Calculated properties

ZnSr2S3 in #62 by phonons at Γ and the response to a field (r²SCAN+rVV10) → static permittivity, as AMSET was given it 11.4, polar phonon's effective energy 35 meV
ZnMgSi2Sb4 in #82 by phonons at Γ and the response to a field (r²SCAN) → static permittivity, as AMSET was given it 14.0, polar phonon's effective energy 29 meV
HgMg2Te3 in #44, temperature: 600, bands: hse06, carriers: electrons, doping: 19 by phonons at Γ and the response to a field (r²SCAN+rVV10) → static permittivity, as AMSET was given it 10.6, polar phonon's effective energy 16 meV
La2SrSe4 in #122 by phonons at Γ and the response to a field (r²SCAN+rVV10) → static permittivity, as AMSET was given it 18.7, polar phonon's effective energy 24 meV
Bi2Pb2Te4S in #164 by phonons at Γ and the response to a field (r²SCAN+rVV10) → static permittivity, as AMSET was given it 114.6, polar phonon's effective energy 18 meV
LaSb3S6 in #11 by phonons at Γ and the response to a field (r²SCAN+rVV10) → static permittivity, as AMSET was given it 43.7, polar phonon's effective energy 23 meV
ordered Mg0.75Hg0.25Te in #121, temperature: 600, bands: hse06, carriers: electrons, doping: 19 by phonons at Γ and the response to a field (r²SCAN+rVV10) → static permittivity, as AMSET was given it 9.7, polar phonon's effective energy 17 meV
ordered Hg0.25Cd0.75Te in #215 by phonons at Γ and the response to a field (r²SCAN+rVV10) → static permittivity, as AMSET was given it 13.2, polar phonon's effective energy 13 meV
Ga2Ag2SeS3 in #5, temperature: 600, bands: hse06, carriers: holes, doping: 19 by phonons at Γ and the response to a field (r²SCAN) → static permittivity, as AMSET was given it 9.5, polar phonon's effective energy 32 meV
ZrGeTe4 in #36, temperature: 600, bands: hse06, carriers: holes, doping: 19 by phonons at Γ and the response to a field (r²SCAN+rVV10) → static permittivity, as AMSET was given it 16.7, polar phonon's effective energy 15 meV
Sn2Cd2SbP3 in #5 by phonons at Γ and the response to a field (r²SCAN+rVV10) → static permittivity, as AMSET was given it 15.1, polar phonon's effective energy 34 meV
LiBC4N4 in P-43m by phonons at Γ and the response to a field (r²SCAN) → static permittivity, as AMSET was given it 2.7, polar phonon's effective energy 45 meV
Cd5TeS4 in I-4, temperature: 600, bands: hse06, carriers: electrons, doping: 19 by phonons at Γ and the response to a field (r²SCAN+rVV10) → static permittivity, as AMSET was given it 9.5, polar phonon's effective energy 32 meV
InSc3S6 in #15, temperature: 900, bands: hse06, carriers: holes, doping: 19 by phonons at Γ and the response to a field (r²SCAN) → static permittivity, as AMSET was given it 20.7, polar phonon's effective energy 40 meV
ordered GaSb0.25As0.75 in #215 by phonons at Γ and the response to a field (r²SCAN+rVV10) → static permittivity, as AMSET was given it 14.8, polar phonon's effective energy 34 meV
ordered MgSe0.5S0.5 in #115 by phonons at Γ and the response to a field (r²SCAN) → static permittivity, as AMSET was given it 6.5, polar phonon's effective energy 48 meV
wurtzite-stannite HgCu2SiS4 by phonons at Γ and the response to a field (r²SCAN) → static permittivity, as AMSET was given it 12.5, polar phonon's effective energy 19 meV
SnCdTl2Te4 in #121, temperature: 900, carriers: electrons, doping: 19 by phonons at Γ and the response to a field (r²SCAN+rVV10) → static permittivity, as AMSET was given it 28.3, polar phonon's effective energy 9 meV
orthorhombic lanthanum borate by phonons at Γ and the response to a field (r²SCAN) → static permittivity, as AMSET was given it 14.1, polar phonon's effective energy 52 meV
CdMg5O6 in #164, temperature: 900, bands: hse06, carriers: electrons, doping: 19 by phonons at Γ and the response to a field (r²SCAN) → static permittivity, as AMSET was given it 11.5, polar phonon's effective energy 79 meV
TiSc2O5 in #36 by phonons at Γ and the response to a field (r²SCAN+U) → static permittivity, as AMSET was given it 17.8, polar phonon's effective energy 84 meV
Zn2BaSi2O7 in #63 by phonons at Γ and the response to a field (r²SCAN) → static permittivity, as AMSET was given it 9.0, polar phonon's effective energy 40 meV
CuAlTe2 in I-42d by phonons at Γ and the response to a field (r²SCAN) → static permittivity, as AMSET was given it 10.1, polar phonon's effective energy 35 meV
MgCdTe2 in I-42d, temperature: 600, bands: hse06, carriers: electrons, doping: 19 by phonons at Γ and the response to a field (r²SCAN) → static permittivity, as AMSET was given it 8.8, polar phonon's effective energy 23 meV